Relaxed structures from a DFT study of these cases:
- C on O's site with added H near the interface of amorphous Al2O3 on amorphous In3GaZn2O8
- C on O's site near the interface of amorphous Al2O3 on amorphous In3GaZn2O8

They can include metastable forms and reference structures, such as a clean host or a free molecule. Learned potentials proposed many of the starting structures, and made any amorphous part.

A periodic cell (Al52CGa10In30O157Zn20), relaxed in r2SCAN:
270
Lattice="11 0 0 0 11 0 0 0 26.1985" pbc="T T T"
O 0.376 10.104 0.206
In 8.322 3.495 0.315
O 7.561 9.448 0.267
In 2.553 3.77 0.615
O 5.604 7.098 0.695
Zn 3.589 0.364 0.767
Zn 6.945 0.209 0.853
O 9.262 5.181 0.994
Ga 5.751 5.204 1.071
In 3.516 7.448 1.122
In 9.43 9.158 1.107
O 5.967 3.161 1.165
O 1.361 7.767 1.215
O 3.864 5.214 1.43
In 0.111 6.065 1.405
Zn 0.067 2.479 1.561
O 9.205 2.251 1.695
O 3.293 9.703 1.732
O 3.291 2.066 1.892
Zn 1.361 9.748 1.959
O 1.047 4.017 2.259
O 9.432 7.515 2.404
O 5.846 0.1 2.454
O 0.874 0.84 2.537
O 8.84 10.577 2.557
Zn 8.461 5.747 2.67
In 5.303 2.112 2.798
O 6.54 5.594 2.785
O 3.99 7.301 3.185
Ga 2.338 1.592 3.444
Zn 4.128 5.221 3.414
Ga 10.329 0.168 3.464
Zn 8.871 2.782 3.496
In 4.321 9.526 3.544
O 0.584 6.559 3.605
O 0.223 9.499 3.602
O 7.161 2.009 3.896
O 9.449 4.549 3.996
Ga 10.198 7.769 4.093
O 4.693 3.55 4.195
In 7.287 10.751 4.152
O 3.602 0.467 4.251
In 0.649 4.488 4.297
Zn 2.33 7.18 4.266
O 6.163 8.985 4.258
In 6.41 6.935 4.535
O 10.042 1.56 4.576
O 2.658 5.343 4.807
O 1.781 2.632 4.856
O 8.54 7.186 4.986
O 2.936 8.814 5.172
Zn 1.158 9.559 5.349
In 6.331 2.97 5.558
O 8.868 10.239 5.564
O 6.856 5.07 5.669
O 10.858 8.155 5.859
Zn 4.367 0.594 6.019
O 6.399 0.582 5.981
In 8.974 5.075 6.021
In 3.156 3.918 6.14
O 5.107 6.973 6.215
O 0.123 4.926 6.29
In 9.175 1.107 6.459
Zn 1.179 1.633 6.458
O 4.566 2.455 6.608
O 8.132 3.017 6.682
In 8.903 8.483 6.789
O 1.157 10.727 6.842
Zn 0.411 6.645 7.041
In 3.875 8.351 7.053
Zn 5.822 5.543 7.268
O 10.613 2.166 7.377
O 9.365 6.529 7.597
O 4.352 10.402 7.594
O 2.148 2.849 7.695
O 1.778 7.864 7.83
O 7.135 8.823 7.828
O 4.131 4.771 8.03
In 6.511 10.855 7.978
Ga 0.907 9.568 8.219
O 8.412 0.67 8.434
In 3.994 2.604 8.674
In 7.731 2.873 8.737
O 10.166 9.219 8.778
O 5.913 1.748 8.93
O 6.803 4.898 8.861
In 0.396 3.07 9.005
Zn 8.571 5.755 9.148
O 4.39 8.116 9.126
O 9.473 4.035 9.529
In 6.54 8.156 9.692
Zn 2.21 7.629 9.774
O 1.871 9.721 9.808
In 4.028 10.21 9.774
In 4.691 5.364 9.962
O 3.292 1.178 10.058
O 10.979 1.348 10.215
O 6.295 10.2 10.239
In 9.265 0.257 10.313
O 1.777 3.861 10.331
Ga 10.108 8.13 10.321
O 8.446 7.294 10.367
O 0.453 6.935 10.527
Zn 1.554 0.461 10.715
O 4.578 3.417 10.721
O 7.893 2.044 10.772
Zn 5.918 1.927 10.928
O 3.116 6.444 10.999
O 5.896 6.634 11.017
Ga 2.925 2.918 11.51
In 9.012 3.566 11.546
O 9.935 9.5 11.59
In 1.341 5.418 11.762
O 4.018 9.687 11.834
Zn 7.658 6.762 12.171
In 4.411 7.677 12.22
Zn 6.074 10.301 12.324
O 2.208 1.395 12.405
O 10.793 3.796 12.408
O 9.267 0.791 12.567
O 5.437 1.181 12.65
O 7.822 4.857 12.596
O 6.374 8.422 12.727
O 2.715 4.171 12.852
Ga 9.923 9.003 13.394
C 10.046 1.088 13.47
O 8.777 7.576 13.59
In 3.595 10.945 13.572
Ga 0.945 1.607 13.74
O 0.497 5.956 13.701
O 3.666 6.921 13.923
Zn 3.999 4.952 13.979
O 5.633 3.956 14.106
Al 10.833 4.366 14.058
Ga 5.889 2.123 14.184
Al 7.483 4.31 14.251
O 0.649 8.793 14.288
O 7.668 2.523 14.472
O 6.411 10.48 14.579
In 7.11 8.495 14.663
O 0.79 3.112 14.8
O 9.278 9.861 14.927
O 9.351 4.567 14.954
Al 0.608 7.119 14.97
O 1.351 0.711 15.427
In 9.053 1.131 15.403
O 7.201 5.655 15.445
Al 1.341 9.941 15.569
Al 3.583 7.307 15.678
O 2.907 9.079 15.798
O 5.251 1.574 15.908
O 5.501 7.56 15.929
O 4.013 5.512 16.045
Al 8.888 5.916 16.02
O 1.874 6.589 16.018
O 10.124 7.187 15.988
Al 6.163 0.061 16.201
Al 9.588 8.869 16.395
Al 1.121 2.47 16.507
O 2.864 3.216 16.463
Al 5.713 5.729 16.482
Al 2.346 4.973 16.719
O 7.907 8.384 16.69
O 7.78 0.358 16.87
O 10.346 2.005 16.861
O 0.163 9.601 16.906
Al 4.489 2.765 17.028
O 0.59 4.23 17.169
O 5.386 9.859 17.213
O 5.722 4.039 17.313
Al 3.699 9.432 17.352
Al 9.799 3.543 17.547
Al 6.288 8.215 17.509
O 8.855 5.081 17.582
O 3.849 7.757 17.823
O 8.066 2.817 17.966
O 6.535 6.326 18.017
O 2.513 10.46 18.065
Al 7.242 4.374 18.195
Al 7.893 1.162 18.433
O 4.157 1.885 18.524
O 1.398 2.238 18.52
O 2.5 5.313 18.454
Al 0.808 9.621 18.604
Al 2.577 0.984 19.003
Al 2.758 6.992 18.958
Al 1.057 4.37 19.075
O 1.326 8.004 19.093
O 6.427 0.55 19.187
O 6.738 8.546 19.203
O 10.291 3.435 19.307
O 10.126 9.074 19.272
O 9.295 0.784 19.454
Al 10.885 1.72 19.52
O 0.003 5.734 19.529
O 0.801 0.089 19.657
Al 7.173 6.848 19.682
O 7.516 4.693 19.931
Al 10.659 7.44 19.919
Al 5.066 1.488 20.042
Al 9.391 5.051 20.05
O 8.886 6.823 20.032
Al 6.296 10.003 20.213
Al 9.396 10.236 20.348
O 4.636 9.297 20.468
O 3.372 0.825 20.588
O 3.427 6.772 20.559
O 1.882 4.177 20.798
O 5.915 6.38 20.85
O 5.882 2.852 20.944
O 7.863 9.961 21.102
O 0.487 1.848 21.239
Al 6.107 4.658 21.32
Al 4.834 7.743 21.418
O 5.65 0.382 21.468
Al 0.9 0.12 21.555
Al 2.92 5.439 21.563
O 0.117 7.436 21.64
O 2.03 9.76 21.621
Al 3.759 10.346 21.61
O 9.729 4.672 21.745
O 10.325 10.384 21.819
Al 1.4 3.04 22.077
O 4.348 4.574 22.188
Al 6.43 1.747 22.293
Al 1.688 8.095 22.435
O 6.154 8.433 22.44
Al 0.097 5.743 22.557
O 8.127 2.127 22.727
O 1.867 6.226 22.727
O 3.562 8.195 22.681
Al 7.517 9.381 22.741
O 7.141 4.779 22.843
Al 8.703 3.874 22.949
O 2.798 2.405 23.005
O 0.655 4.014 23.274
O 3.979 10.859 23.37
O 1.019 0.427 23.45
Al 4.133 3.44 23.542
O 8.99 8.793 23.543
Al 10.417 9.897 23.499
O 5.581 2.408 23.703
O 7.051 10.898 23.711
Al 2.663 0.871 23.903
O 0.747 8.765 23.908
O 10.108 5.927 23.997
O 4.951 6.299 24.209
Al 8.34 1.149 24.255
Al 6.542 5.708 24.267
Al 4.141 7.809 24.275
Al 5.392 10.677 24.434
Al 9.278 7.319 24.544
O 9.809 0.242 24.592
O 9.295 3.491 24.578
Al 0.001 4.036 24.897
O 7.567 7.026 24.917
O 5.298 9.017 24.996
Al 0.499 0.672 25.349
O 4 3.383 25.313
O 2.792 7.968 25.386
O 2.318 0.71 25.578
Al 5.677 2.573 25.614
O 6.593 4.526 25.587
O 7.451 1.725 25.672
Al 1.028 8.409 25.674
O 5.173 0.743 25.842
O 0.382 2.419 25.796
O 10.269 7.796 25.909
Al 6.554 8.145 25.895
O 1.048 5.011 25.957

A periodic cell (Al52CGa10In30O157Zn20), relaxed in r2SCAN:
270
Lattice="11 0 0 0 11 0 0 0 26.1985" pbc="T T T"
O 0.353 10.049 0.21
O 7.568 9.463 0.257
In 8.294 3.503 0.356
In 2.561 3.751 0.641
O 5.584 7.121 0.714
Zn 3.626 0.325 0.774
Zn 7.004 0.234 0.864
O 9.23 5.179 1.018
Ga 5.744 5.221 1.074
In 3.495 7.434 1.128
In 9.43 9.123 1.077
O 5.973 3.172 1.17
O 1.338 7.729 1.202
O 3.857 5.208 1.432
In 0.091 6.03 1.389
Zn 0.067 2.425 1.597
O 9.203 2.233 1.697
O 3.282 9.67 1.738
O 3.285 2.037 1.89
Zn 1.354 9.723 1.958
O 1.041 3.982 2.255
O 5.843 0.091 2.432
O 9.421 7.502 2.382
O 0.868 0.799 2.549
O 8.824 10.559 2.53
Zn 8.443 5.745 2.698
In 5.302 2.099 2.784
O 6.522 5.589 2.79
O 3.971 7.271 3.191
Ga 2.333 1.569 3.446
Zn 4.123 5.201 3.425
Ga 10.302 0.133 3.466
Zn 8.859 2.76 3.498
O 0.565 6.52 3.582
O 0.2 9.465 3.58
In 4.299 9.493 3.554
O 7.152 1.991 3.898
O 9.435 4.525 3.999
Ga 10.186 7.738 4.071
In 7.262 10.73 4.135
O 3.582 0.434 4.245
O 4.678 3.521 4.182
In 0.634 4.46 4.293
Zn 2.304 7.148 4.258
O 6.145 8.963 4.256
In 6.39 6.915 4.542
O 10.038 1.539 4.569
O 2.64 5.317 4.805
O 1.768 2.612 4.853
O 8.527 7.153 4.961
O 2.911 8.782 5.156
Zn 1.138 9.535 5.317
O 8.85 10.222 5.533
In 6.291 2.946 5.556
O 6.828 5.046 5.668
O 10.852 8.113 5.825
Zn 4.316 0.592 6.016
O 6.351 0.567 5.959
In 8.95 5.035 6.022
In 3.106 3.918 6.172
O 5.07 6.932 6.201
O 0.114 4.887 6.289
In 9.134 1.094 6.438
Zn 1.141 1.62 6.446
O 4.52 2.45 6.613
O 8.094 3 6.685
In 8.896 8.452 6.767
O 1.171 10.711 6.798
Zn 0.379 6.615 7.033
In 3.844 8.311 7.036
Zn 5.785 5.509 7.266
O 10.577 2.131 7.373
O 9.326 6.469 7.587
O 4.303 10.376 7.573
O 2.1 2.829 7.709
O 1.773 7.825 7.802
O 7.104 8.79 7.779
In 6.457 10.821 7.944
O 4.091 4.761 8.051
Ga 0.891 9.532 8.151
O 8.341 0.665 8.389
O 10.15 9.102 8.585
In 3.94 2.592 8.691
In 7.674 2.863 8.741
O 5.853 1.724 8.928
O 6.756 4.885 8.87
In 0.341 3.056 9.005
O 4.364 8.082 9.104
Zn 8.56 5.693 9.166
O 9.428 3.98 9.576
In 6.515 8.092 9.634
In 3.959 10.185 9.729
Zn 2.162 7.608 9.757
O 1.807 9.713 9.766
In 4.672 5.359 9.986
O 3.23 1.159 10.086
O 10.888 1.341 10.202
Ga 10.051 8.127 10.207
O 6.255 10.149 10.152
In 9.141 0.263 10.262
O 1.723 3.847 10.344
O 8.411 7.251 10.337
O 0.409 6.953 10.513
Zn 1.471 0.457 10.689
O 4.514 3.404 10.729
O 7.824 2.029 10.766
Zn 5.855 1.95 10.922
O 3.084 6.449 10.992
O 5.892 6.637 11.05
O 9.748 9.562 11.318
Ga 2.849 2.903 11.536
In 9.038 3.443 11.625
In 1.319 5.428 11.765
O 3.985 9.671 11.786
Zn 6.028 10.273 12.144
Zn 7.79 6.863 12.227
In 4.409 7.67 12.214
O 2.096 1.379 12.437
O 10.822 3.798 12.445
O 9.439 1.053 12.541
O 5.488 1.124 12.629
O 7.956 4.921 12.649
O 6.342 8.481 12.783
O 2.744 4.186 12.857
C 10.355 0.471 13.153
Ga 10.063 9.438 13.324
O 8.882 7.976 13.512
In 3.596 10.961 13.525
O 0.485 5.989 13.695
Ga 0.909 1.577 13.87
O 3.724 6.87 13.908
Zn 4.094 4.88 13.978
O 5.742 3.836 14.101
Al 10.867 4.388 14.085
Ga 6.017 1.974 14.206
Al 7.544 4.301 14.265
O 0.698 8.874 14.332
O 7.835 2.467 14.416
In 7.19 8.687 14.652
O 6.582 10.711 14.685
O 0.842 3.138 14.82
Al 0.606 7.184 14.938
O 9.405 4.569 15.037
O 9.366 10.082 15.109
O 1.45 0.739 15.534
In 9.001 1.098 15.472
O 7.239 5.646 15.459
Al 3.62 7.316 15.64
Al 1.414 9.96 15.627
O 2.98 9.09 15.809
O 5.544 7.599 15.925
O 5.314 1.629 15.971
O 4.054 5.53 16.033
O 1.893 6.614 15.975
O 10.126 7.234 15.97
Al 8.912 5.947 16.064
Al 6.193 0.128 16.337
Al 9.648 8.92 16.448
Al 1.181 2.478 16.529
O 2.902 3.258 16.474
Al 5.746 5.78 16.488
O 10.341 2.046 16.74
Al 2.371 5.011 16.705
O 7.946 8.436 16.672
O 7.801 0.38 17.008
O 0.248 9.588 16.954
Al 4.517 2.818 17.057
O 0.621 4.244 17.17
O 5.413 9.87 17.247
O 5.743 4.094 17.343
Al 3.738 9.413 17.381
Al 9.831 3.575 17.502
Al 6.337 8.242 17.505
O 8.895 5.125 17.63
O 3.885 7.747 17.854
O 8.095 2.862 17.959
O 6.585 6.372 18.019
O 2.564 10.445 18.106
Al 7.264 4.417 18.207
O 2.513 5.339 18.449
Al 7.907 1.236 18.52
O 1.399 2.186 18.462
O 4.169 1.931 18.55
Al 0.859 9.63 18.645
Al 2.608 0.989 19.003
Al 2.783 7.004 18.982
Al 1.06 4.423 19.067
O 1.354 8.015 19.14
O 6.423 0.607 19.215
O 6.764 8.586 19.208
O 10.339 3.443 19.264
O 10.142 9.097 19.27
O 9.327 0.83 19.489
Al 10.922 1.738 19.541
O 0.003 5.773 19.496
O 0.825 0.098 19.682
Al 7.186 6.89 19.701
O 7.525 4.721 19.939
Al 10.665 7.465 19.927
Al 9.399 5.073 20.008
O 8.897 6.85 20.046
Al 5.071 1.537 20.083
Al 6.301 10.04 20.221
Al 9.417 10.261 20.352
O 4.645 9.322 20.475
O 3.378 0.86 20.604
O 3.437 6.781 20.587
O 1.877 4.208 20.807
O 5.932 6.414 20.868
O 5.902 2.885 20.977
O 7.876 10.005 21.099
O 0.516 1.865 21.246
Al 6.137 4.686 21.343
Al 4.842 7.771 21.436
O 5.662 0.417 21.484
Al 0.921 0.135 21.576
Al 2.921 5.459 21.596
O 0.116 7.453 21.647
O 2.051 9.775 21.633
Al 3.778 10.381 21.615
O 9.791 4.641 21.669
O 10.342 10.396 21.824
Al 1.4 3.068 22.089
O 4.353 4.599 22.21
Al 6.482 1.77 22.327
Al 1.69 8.109 22.439
Al 0.062 5.75 22.541
O 6.151 8.496 22.452
O 8.16 2.234 22.738
O 3.558 8.192 22.693
Al 7.512 9.455 22.745
O 1.834 6.225 22.752
O 7.167 4.843 22.864
O 2.793 2.433 23.034
Al 8.791 4.043 23.017
O 0.619 4.009 23.302
O 4.001 10.882 23.368
O 1.041 0.444 23.455
O 8.966 8.82 23.543
Al 10.397 9.901 23.499
Al 4.144 3.457 23.556
O 5.592 2.436 23.719
O 7.075 10.988 23.696
O 9.827 5.869 23.82
Al 2.684 0.881 23.917
O 0.737 8.775 23.905
O 4.933 6.321 24.23
Al 8.426 1.293 24.266
Al 6.526 5.738 24.283
Al 4.138 7.838 24.29
Al 5.421 10.715 24.43
Al 9.214 7.318 24.504
O 9.829 0.258 24.595
O 9.337 3.384 24.626
Al 0.062 3.84 24.945
O 7.526 7.063 24.941
O 5.29 9.055 25.005
O 3.995 3.38 25.328
Al 0.533 0.592 25.353
O 2.78 7.963 25.389
O 2.345 0.604 25.58
Al 5.679 2.575 25.62
O 6.591 4.551 25.597
O 7.458 1.745 25.689
Al 1.016 8.375 25.663
O 5.183 0.761 25.847
O 0.458 2.32 25.843
O 1.009 4.949 25.946
O 10.266 7.725 25.851
Al 6.529 8.176 25.917

A periodic cell (Al52CGa10In30O157Zn20, charge -1, net moment 1 μB), relaxed in r2SCAN:
270
Lattice="11 0 0 0 11 0 0 0 26.1985" pbc="T T T"
O 0.357 10.058 0.201
In 8.3 3.523 0.338
O 7.566 9.475 0.256
In 2.567 3.759 0.638
O 5.582 7.133 0.706
Zn 6.989 0.249 0.847
Zn 3.628 0.334 0.761
O 9.227 5.201 1.026
Ga 5.748 5.233 1.062
In 3.491 7.447 1.129
In 9.423 9.122 1.09
O 5.97 3.182 1.152
O 1.326 7.733 1.204
O 3.86 5.22 1.424
In 0.096 6.026 1.416
Zn 0.067 2.434 1.598
O 9.2 2.26 1.691
O 3.279 9.681 1.735
O 3.283 2.045 1.883
Zn 1.347 9.724 1.963
O 1.032 4.004 2.262
O 5.846 0.119 2.419
O 9.415 7.518 2.419
O 0.863 0.803 2.545
O 8.841 10.568 2.538
Zn 8.444 5.751 2.711
In 5.309 2.123 2.787
O 6.519 5.597 2.784
O 3.958 7.281 3.192
Ga 2.332 1.568 3.443
Zn 4.129 5.214 3.417
Ga 10.313 0.133 3.488
Zn 8.864 2.777 3.499
O 0.556 6.539 3.625
O 0.216 9.469 3.612
In 4.292 9.495 3.562
O 7.158 2.007 3.905
O 9.432 4.542 4.021
Ga 10.179 7.759 4.113
In 7.266 10.739 4.13
O 3.578 0.433 4.244
O 4.684 3.539 4.191
O 6.157 8.964 4.213
In 0.628 4.466 4.319
Zn 2.306 7.159 4.286
O 10.041 1.553 4.574
In 6.389 6.923 4.551
O 1.766 2.614 4.848
O 2.639 5.325 4.801
O 8.523 7.165 5.01
O 2.934 8.777 5.194
Zn 1.156 9.526 5.352
O 8.852 10.216 5.542
In 6.319 2.945 5.582
O 6.825 5.052 5.67
O 10.832 8.141 5.892
Zn 4.322 0.572 6.017
O 6.36 0.556 5.961
In 3.148 3.917 6.143
In 8.941 5.057 6.058
O 0.095 4.883 6.328
O 5.144 7.005 6.271
In 9.131 1.106 6.434
Zn 1.178 1.612 6.463
O 4.54 2.432 6.6
O 8.127 3.02 6.719
In 8.858 8.462 6.808
O 1.203 10.698 6.831
Zn 0.372 6.618 7.071
In 3.868 8.344 7.102
Zn 5.843 5.543 7.298
O 10.618 1.999 7.459
O 4.31 10.397 7.605
O 2.114 2.868 7.675
O 9.342 6.5 7.655
O 1.76 7.844 7.843
O 7.144 8.836 7.931
O 4.143 4.772 8.036
In 6.437 10.847 7.975
Ga 0.897 9.549 8.2
O 8.336 0.668 8.372
In 3.974 2.621 8.658
In 7.737 2.841 8.812
O 10.143 9.275 8.819
O 5.9 1.76 8.936
O 6.809 4.88 8.891
In 0.338 3.114 8.988
Zn 8.61 5.672 9.25
O 4.368 8.158 9.218
O 9.415 3.913 9.657
Zn 2.235 7.621 9.769
In 6.552 8.19 9.819
O 1.819 9.752 9.807
In 3.968 10.237 9.827
O 3.209 1.192 9.992
In 4.759 5.329 9.987
In 9.212 0.119 10.176
O 1.793 3.906 10.242
O 10.773 1.452 10.339
O 6.162 10.244 10.282
O 8.481 7.282 10.402
Ga 10.12 8.151 10.354
Zn 1.408 0.525 10.573
O 0.484 6.991 10.55
O 4.585 3.376 10.71
O 7.876 1.734 10.904
Zn 5.902 1.87 10.936
O 3.153 6.437 10.986
O 5.954 6.581 11.092
Ga 2.887 2.937 11.438
O 9.922 9.577 11.597
In 1.364 5.432 11.74
In 9.241 3.014 11.755
O 3.881 9.768 11.963
Zn 7.79 6.53 12.14
O 2.002 1.468 12.226
In 4.405 7.716 12.176
O 10.942 3.894 12.347
Zn 5.977 10.376 12.406
O 8.007 4.638 12.538
O 5.24 1.244 12.701
O 6.324 8.503 12.652
O 2.778 4.178 12.795
O 9.982 1.497 13.289
Ga 9.938 9.034 13.373
In 3.352 0.176 13.464
O 8.746 7.621 13.54
Ga 0.783 1.739 13.638
O 0.523 5.95 13.692
Zn 4.029 4.966 13.934
O 3.692 6.926 13.875
Al 10.866 4.375 14.023
O 5.684 4.001 14.083
Ga 5.854 2.172 14.184
Al 7.55 4.278 14.205
O 0.65 8.643 14.199
O 7.655 2.479 14.466
O 6.448 10.516 14.513
In 7.068 8.481 14.581
O 0.886 3.209 14.794
C 1.639 0.499 14.926
O 9.385 4.55 14.947
O 9.41 9.979 14.893
Al 0.592 7.049 14.977
In 9.134 1.137 15.179
O 7.238 5.672 15.374
Al 1.391 9.693 15.452
Al 3.644 7.329 15.606
O 3.025 9.048 15.779
O 5.231 1.585 15.879
O 5.543 7.593 15.88
O 4.066 5.593 16.026
Al 8.903 5.913 15.99
O 1.91 6.659 16.019
O 10.105 7.205 15.964
Al 6.219 0.098 16.144
O 1.895 1.037 16.157
Al 5.767 5.759 16.44
Al 9.615 8.919 16.361
Al 1.208 2.653 16.521
O 2.942 3.395 16.505
O 7.918 8.479 16.607
O 10.371 2.067 16.677
Al 2.42 5.087 16.748
O 7.849 0.415 16.756
O 0.252 9.546 16.855
Al 4.514 2.804 17.014
O 0.618 4.309 17.175
O 5.437 9.9 17.155
O 5.763 4.073 17.272
Al 3.762 9.443 17.352
Al 9.808 3.548 17.477
Al 6.318 8.257 17.468
O 8.873 5.098 17.553
O 8.086 2.839 17.922
O 3.968 7.794 17.889
O 6.587 6.374 17.964
Al 7.269 4.389 18.171
O 2.608 10.389 18.194
Al 7.94 1.174 18.342
O 4.188 1.917 18.499
O 2.546 5.374 18.486
O 1.434 2.362 18.595
Al 0.883 9.642 18.576
Al 2.597 1.02 18.958
Al 2.829 7.046 18.988
O 6.467 0.588 19.12
Al 1.099 4.383 19.065
O 1.366 8.016 19.084
O 10.274 3.449 19.248
O 6.782 8.592 19.158
O 10.171 9.101 19.221
O 9.324 0.8 19.396
Al 10.904 1.769 19.527
O 0.03 5.748 19.493
O 0.824 0.145 19.61
Al 7.202 6.885 19.643
O 7.527 4.743 19.897
Al 10.697 7.457 19.872
Al 5.108 1.538 20.015
Al 9.417 5.064 19.986
O 8.918 6.849 19.983
Al 6.336 10.058 20.161
Al 9.42 10.252 20.297
O 4.7 9.332 20.49
O 3.404 0.875 20.562
O 3.442 6.817 20.609
O 1.879 4.226 20.83
O 5.945 6.437 20.83
O 5.903 2.918 20.922
O 7.888 9.972 21.068
O 0.485 1.873 21.245
Al 6.143 4.713 21.311
O 5.725 0.456 21.42
Al 4.866 7.784 21.45
Al 0.921 0.145 21.52
Al 2.921 5.478 21.597
O 0.139 7.465 21.602
O 2.055 9.787 21.583
Al 3.775 10.398 21.565
O 9.79 4.65 21.658
O 10.348 10.4 21.772
Al 1.386 3.075 22.083
O 4.36 4.615 22.2
Al 6.486 1.827 22.274
Al 1.698 8.12 22.416
Al 0.065 5.771 22.515
O 6.169 8.458 22.499
O 8.16 2.25 22.743
O 3.56 8.224 22.694
Al 7.523 9.443 22.721
O 7.165 4.862 22.842
O 1.836 6.245 22.756
O 2.783 2.435 23.02
Al 8.798 4.073 23.018
O 0.619 4.025 23.299
O 4.02 10.905 23.315
O 1.039 0.425 23.423
Al 4.138 3.461 23.535
O 8.987 8.841 23.519
Al 10.422 9.925 23.459
O 5.593 2.447 23.685
O 7.082 10.964 23.686
O 9.825 5.915 23.781
Al 2.683 0.871 23.882
O 0.742 8.779 23.886
Al 8.393 1.251 24.24
O 4.927 6.335 24.225
Al 6.523 5.759 24.264
Al 4.129 7.851 24.289
Al 5.42 10.72 24.403
Al 9.215 7.348 24.49
O 9.833 0.27 24.566
O 9.345 3.454 24.631
Al 0.074 3.848 24.944
O 7.525 7.084 24.929
O 5.27 9.074 25.012
Al 0.535 0.594 25.343
O 3.997 3.391 25.308
O 2.77 7.967 25.39
O 2.351 0.598 25.549
Al 5.681 2.589 25.598
O 6.591 4.566 25.577
O 7.461 1.756 25.666
Al 1.005 8.382 25.656
O 5.18 0.774 25.816
O 0.459 2.32 25.836
O 10.256 7.743 25.848
Al 6.523 8.193 25.907
O 1.013 4.955 25.951
